{"compound": "monoclinic ZrO2", "space_group": "P21/c", "system": "Cl on O's site next to Ge on Zr's site, charge 0, spin 1/2, on the O site with 3 Zr at a mean 2.09 Å, about C1 symmetry, nucleus: Cl with 1 Ge at 2.43 Å, 2 Zr at 2.44 to 2.53 Å and 2 O at 2.71 to 2.72 Å, part of the defect, 2.43 Å from the atom with the most spin", "method": "HSE06", "remark": "this charge is never the stable one; the isotropic part lacks core polarization; in a test radical the isotropic part was over 25% off the all-electron value", "principal ³⁵Cl hyperfine value (smallest in size) [MHz]": 82.7, "principal ³⁵Cl hyperfine value (middle in size) [MHz]": 83.3, "principal ³⁵Cl hyperfine value (largest in size) [MHz]": 122}
{"compound": "alpha-Al2O3", "space_group": "R-3c", "system": "Cl on O's site next to Ga on Al's site, charge 0, spin 1/2, about C1 symmetry, nucleus: Cl with 3 Al at 2.13 to 2.23 Å and 1 Ga at 2.43 Å, part of the defect, 2.43 Å from the atom with the most spin", "method": "HSE06", "remark": "this charge is never the stable one; the isotropic part lacks core polarization; in a test radical the isotropic part was over 25% off the all-electron value", "principal ³⁵Cl hyperfine value (smallest in size) [MHz]": 30.2, "principal ³⁵Cl hyperfine value (middle in size) [MHz]": 30.6, "principal ³⁵Cl hyperfine value (largest in size) [MHz]": 44.9}